Calculated properties

| compound | space group | theory | bulk modulus K [GPa] | experimental value |
|---|---|---|---|---|
| InAl3N4 | I-42m | r2SCAN meta-GGA | 191 | - |
| rock-salt InN | Fm-3m | r²SCAN+rVV10 | 191 | bulk modulus 170 GPa (rocksalt) |
| Ag3S8Ta4 | P63mc | r2SCAN meta-GGA | 91 | - |
| CeCs2F6Na | Fm-3m | r²SCAN+U | 36 | - |
| BiNdSb4Sc4 | I4/m | r2SCAN meta-GGA | 66 | - |
| NiCuZnAl | F-43m | r2SCAN meta-GGA | 155 | - |
| BrC3SSc4Ta | R3m | r2SCAN meta-GGA | 134 | - |
| LaO4Y | Cm | r2SCAN meta-GGA | 141 | - |
| CsSc3Te4 | P-3m1 | DFT (PBEsol) | 44 | - |
| MnTiO4 | P4/m | r²SCAN+U | 131 | - |
| TaNb2N3 | P-6 | r2SCAN meta-GGA | 310 | - |
| Cl2CsF4RbTe | P-1 | r2SCAN meta-GGA | 10 | - |
| InLaS2Se | Pnma | r²SCAN+rVV10 | 64 | - |
| C5MoZr4 | R-3m | r2SCAN meta-GGA | 252 | - |
| W3MoC4 | Imm2 | r2SCAN meta-GGA | 394 | - |
| Ba2Sc6Te9 | P-62m | r2SCAN meta-GGA | 42 | - |